{"compound": "metathesis reaction Ta(CH3)3Cl2 + Si2H6 → TaH(CH3)3Cl + SiH3SiH2Cl in the gas phase", "method": "transition-state theory with Eckart tunneling on ωB97M-V//ωB97X-D3(BJ)", "remark": "not checked against measurements", "log10 k_HPL at 100 °C (k in cm³/molecule/s)": -30.3, "log10 k_HPL at 200 °C (k in cm³/molecule/s)": -27.0, "log10 k_HPL at 300 °C (k in cm³/molecule/s)": -24.7, "log10 k_HPL at 400 °C (k in cm³/molecule/s)": -23.2}
{"compound": "system of two uncharged Be atoms in free space", "system": "lowest electronic state found, relative to the separated-atom limit", "method": "scalar-relativistic PBE0", "remark": "not checked against measurements", "interaction energy at a separation of 0.6 Å [eV]": 42.58, "interaction energy at a separation of 0.7 Å [eV]": 29.05, "interaction energy at a separation of 0.8 Å [eV]": 21.07, "interaction energy at a separation of 0.9 Å [eV]": 15.74, "interaction energy at a separation of 1 Å [eV]": 11.77, "interaction energy at a separation of 1.1 Å [eV]": 8.657}
{"compound": "Mg-substituted polar orthorhombic HfO2 with Mg on 3.12% of cation sites and 1.56% of the O sites vacant to compensate it", "system": "(001)-oriented film at 0% epitaxial strain, biaxial, one Hf31MgO63 special quasirandom structure, uniform switching through the t-phase", "method": "PBEsol", "remark": "the same calculation in r2SCAN+rVV10 missed its lab check; the tetragonal structure is distorted; real films switch at far lower fields", "intrinsic coercive field from the maximum slope of the switching path, forward [MV/cm]": 17.7, "intrinsic coercive field from the maximum slope of the switching path, backward [MV/cm]": 14.9}
{"compound": "Si(100)-(2×1), with one H on each dimer atom", "system": "reaction MoOF4 → MoOF3* + F* (opening one of the surface's Si-Si bonds), 1.18 nm² cell", "method": "r²SCAN+rVV10", "remark": "this method missed its lab check on barriers; a lower path may exist; a spin crossing wasn't calculated; a structure isn't fully relaxed", "transition-state energy relative to the separated reactants [eV]": 0.68}
{"compound": "low-density non-crystalline InGaZnO4 (mass density 5.53 g/cm³)", "system": "O atom (bonded to 4 In; 3.24 Å from the defect) at an O vacancy holding two H (charge 0; as two H on metals; the missing O was bonded to 1 In, 1 Ga and 1 Zn; nearest metals Zn at 2.6 Å, In at 2.6 Å, Ga at 2.7 Å, Zn at 2.9 Å and Zn at 3.2 Å)", "method": "LAK on r²SCAN geometries", "remark": "such values missed their lab check; a learned potential made the glass", "¹⁷O C_Q [MHz]": 2.52}
{"compound": "a-In–Ga–Zn–O with cation ratio In:Ga:Zn = 2:2:1", "system": "In atom (bonded to 5 O; 3.03 Å from the defect) at interstitial H (charge -1; as H on metal; nearest metals Zn at 1.6 Å, In at 1.9 Å, In at 3.0 Å, Zn at 3.3 Å and Zn at 3.3 Å)", "method": "r²SCAN", "remark": "not checked against measurements; a learned potential made the glass; usually not the lowest form at this charge; includes a lasting rearrangement of the glass; without the cell's charged background, about 0.2 eV higher per unit of positive charge; with the core hole its sign may differ", "initial-state In 1s core-level binding energy shift relative to the In average in the defect-free film [eV]": 0.00, "In 1s BE shift (initial state only, same atom, defective minus pristine) [eV]": 0.22}
{"compound": "a-In–Ga–Zn–O with cation ratio In:Ga:Zn = 1:3:2", "system": "Ga atom (bonded to 4 O; 3.58 Å from the defect) at an O vacancy holding two H (charge 0; as two H on metals; the missing O was bonded to 2 Ga and 1 Zn; nearest metals Ga at 1.7 Å, Zn at 2.0 Å, Ga at 2.0 Å, Ga at 3.1 Å and In at 3.4 Å)", "method": "LAK on r²SCAN geometries", "remark": "such values missed their lab check; a learned potential made the glass", "⁷¹Ga NMR quadrupolar coupling parameter C_Q [MHz]": 15.5}
{"compound": "tetragonal (P42/nmc) HfO2 with Si on 6.25% of the cation sites", "system": "clamped to the polar phase's (111) plane at +1% biaxial strain, in its own lowest orientation, one quasi-random Hf30Si2O64 cell", "method": "PBEsol", "remark": "not checked against measurements; the tetragonal cell is distorted, and is tetragonal only on average", "shortest pseudocubic lattice parameter [angstrom]": 5.005, "intermediate edge length of the pseudocubic cell [angstrom]": 5.092, "longest pseudocubic axis [angstrom]": 5.177}
{"compound": "zinc-blende SiGe", "space_group": "F-43m", "system": "technetium at the silicon position, alloy with ordered site occupancy, spin-only moment 2 μ_B at charge state +1, 1 μ_B at charge state 0", "method": "HSE06 + one-dimensional multiphonon theory", "remark": "other routes probably dominate; such values missed their lab check badly, and real capture can be far faster", "hole trapping cross-section at room temperature, direct multiphonon mechanism, trap charge 0 before capture [cm²]": 4.7e-20, "hole trapping cross-section at 150 K, direct multiphonon mechanism, trap charge 0 before capture [cm²]": 8.1e-20, "hole trapping cross-section at 450 K, direct multiphonon mechanism, trap charge 0 before capture [cm²]": 3.3e-20, "nonradiative hole capture coefficient at room temperature, direct multiphonon emission, for a centre initially in charge state 0 [cm³/s]": 8e-13, "apparent activation energy Eσ for hole capture at charge 0, from the cross-section near 300 K [eV]": -0.02}
{"compound": "gas-phase oxidative addition Ru(chd)(CO)2 + SiH2Cl2 → Ru(SiH2Cl)(chd)Cl(CO)2", "system": "chd: 1,3-cyclohexadiene", "method": "ωB97X-D3(BJ)", "Si–Cl distance in the product (broken bond) [angstrom]": 2.86, "Mayer bond order of the broken Si-Cl bond in the product": 0.11, "Ru–Si internuclear separation for the product's new bond [angstrom]": 2.34, "Mayer bond index for the Ru-Si bond formed in the product": 0.88, "Ru–Cl internuclear separation for the product's new bond [angstrom]": 2.43, "Mayer bond index for the Ru-Cl bond formed in the product": 0.79}
{"compound": "reaction RuCp2* → Ru(Cp)* + (Cp)* on Ru(0001) precovered with 10.1 O per nm²", "system": "periodic surface cell of 1.59 square nanometres", "method": "harmonic transition-state theory on r²SCAN+rVV10//rev-vdW-DF2", "remark": "the same calculation in rev-vdW-DF2 missed its lab check on clean surfaces' barriers; DFT didn't follow the whole path; may be too fast, as any rise to the separated fragments isn't counted", "log10 of the reactive sticking coefficient at 300 °C, neglecting site blocking by the layer": -10.8}
{"compound": "CH3CHCH2 adsorbed on Si-terminated hexagonal MoSi2(10-11)", "method": "RPBE//rev-vdW-DF2", "remark": "the same calculation in rev-vdW-DF2 missed its lab check", "E_ads (negative if bound) [eV]": -0.70, "formation energy relative to CH4(g) and H2(g) [eV]": 2.34}
{"compound": "α-cristobalite SiO2(101) slab terminated by 4.9 single Si–OH groups per nm² of surface", "system": "etch step (*O)3Si(SH) + HCl(g) → (*O)3SiCl + H2S(g) (HCl replacing SH), lateral cell size: 1.63 nm²", "method": "HSE06-D3(BJ)//r²SCAN+rVV10 with a CCSD(T) cluster correction", "remark": "r2SCAN+rVV10 missed its lab check on barriers; a higher saddle may lie on the way; a lower path may exist; the saddle covers only a later part of the step", "activation barrier relative to the adsorbed reactants [eV]": 1.31, "transition-state energy relative to the separated reactants [eV]": 1.04, "overall energy barrier (largest increase from any state to a subsequent one, including desorption) [eV]": 1.35}
{"compound": "Ti-substituted SnO2 (P42/mnm, Sn-site dopant fraction x = 4.17%, N_Ti = 1.1×10²¹ cm⁻³)", "system": "neutral dopants on a regular lattice, r2SCAN cell of the dopant-free crystal, SOC off", "method": "LAK on r²SCAN geometries", "remark": "not checked against measurements", "mean energy of the third-lowest Ti d level in the conduction band (above the valence band edge) [eV]": 5.48, "bottom of the third-lowest Ti d level in the conduction band (above the valence band edge) [eV]": 5.06, "top of the third-lowest Ti d level in the conduction band (above the valence band edge) [eV]": 5.86, "filling of the third-lowest Ti d level in the conduction band [%]": 0.0, "share on Ti of the third-lowest Ti d level in the conduction band [%]": 40}
{"compound": "amorphous ternary oxide containing indium and gallium in a mole ratio of 1 to 2", "system": "Ga atom (neighbours O at 1.83, 1.87 and 1.88 Å; H at 1.59 Å; nearest metal In at 2.87 Å; 1.59 Å from the defect) at an O vacancy holding one H (charge +1; as H on metal; the missing O was bonded to 1 In and 2 Ga; nearest metals Ga at 1.9 Å, Ga at 2.0 Å, In at 2.3 Å, In at 3.3 Å and Ga at 3.5 Å)", "method": "r²SCAN", "remark": "such values missed their lab check; a learned potential made the glass", "⁷¹Ga NMR quadrupolar coupling parameter C_Q [MHz]": -21.3, "asymmetry parameter η of the electric field gradient tensor": 0.45}
{"compound": "isolated slab with 6 metal-atom layers built from bulk antipolar Pbca ZrO2 in the (010) orientation", "system": "-3% biaxially strained bare slab, indexed to a 10.1 × 5.3 × 5.1 Å cell", "method": "r²SCAN+rVV10", "remark": "the same calculation in HSE06 missed its lab check; the k-mesh can miss a band edge", "ionization energy from the bulk VBM averaged over both surfaces [eV]": 7.98}
{"compound": "O-deficient orthorhombic Pca2_1 HfO2 with uncompensated vacancies on 1.56% of the O sites", "system": "film orientation: (001), biaxial strain: +2%, cell: Hf32O63", "method": "r²SCAN+rVV10", "ρ [g/cm³]": 10.269, "effective infrared-active mode frequency [cm^-1]": 290}
{"compound": "Zr", "space_group": "P63/mmc", "system": "Ge on Zr's site at the I2 stacking fault on (0001)", "method": "PBEsol on r²SCAN geometries", "remark": "not checked against measurements", "E_seg at the site nearest the fault plane, negative for binding [eV]": -0.311}
{"compound": "uncovered (111) face of iridium", "system": "Al atom (bonded to 2 C, and to 3 Ir of the surface) of intact adsorbed AlEt3, adsorbate coverage of 0.98 per nm²", "method": "PBEsol ΔSCF on r²SCAN+rVV10 geometries", "remark": "its lab check passed, but had no case like this; partly dissociated, with a bond stretched by over 18%; its calibration, in a metal, may not carry over", "binding energy of the Al 2p3/2 photoemission line (zero at the Fermi level, calibrated using one measured line) [eV]": 72.79}
{"compound": "surface-bound Al(C2H5)I2 on aluminum-terminated Al3Ti(110)", "method": "optB88-vdW//rev-vdW-DF2", "remark": "the same calculation in rev-vdW-DF2 missed its lab check", "E_ads (negative if bound) [eV]": -2.06, "E_f (vs. Al(s), CH4(g), HI(g), H2(g)) [eV]": -2.82}
{"compound": "ZnO", "system": "molybdenum at the zinc position, q = +4, defect density 1×10²⁰ cm⁻³, without phonon-carrier scattering, orientational average", "method": "HSE06 (partly with r²SCAN force constants) + T-matrix and Boltzmann transport", "remark": "the same calculation in r2SCAN missed its lab check on dopants that give free carriers; the change in the bonds probably reaches beyond the atoms calculated; rough, as an atom is too loosely held to be harmonic", "lattice thermal conductivity at room temperature with defect scattering from the mass difference only [W/m·K]": 50.4}
{"compound": "gaseous BMe(NMe2)2", "system": "name: bis(dimethylamino)(methyl)borane", "method": "r²SCAN-D4//ωB97X-D3(BJ)", "remark": "not checked against measurements", "first adiabatic ionization energy [eV]": 7.23}
{"compound": "SiCl adlayer on Si-terminated NiSi2(111)", "system": "periodic surface cell of 1.15 square nanometres", "method": "optB88-vdW//rev-vdW-DF2", "remark": "not checked against measurements; the surface itself rearranges; at best metastable in rev-vdW-DF2", "adsorbate formation energy, averaged over all adsorbates at 11.3/nm², with respect to SiH4(g), HCl(g) and H2(g) [eV]": -0.62}
{"compound": "wurtzite-type AlN with zinc substituted on 16.7% and silicon on 16.7% of the cation sites", "system": "zero stress, single Al32Zn8Si8N48 SQS, monodomain state", "method": "LDA", "remark": "not checked against measurements", "C11 [GPa]": 379, "C12 [GPa]": 141, "C13 [GPa]": 112, "C33 [GPa]": 383, "C44 [GPa]": 105}